When intermetallic SrScPt2Ga2 (space group P-3m1) is calculated with r²SCAN, the DOS at EF with SOC is 0.51 per eV per atom.
We ran r2SCAN+rVV10 on La8GeAs3Te4 (space group R-3m) and found that its DOS at EF with SOC is 0.41 per eV per atom.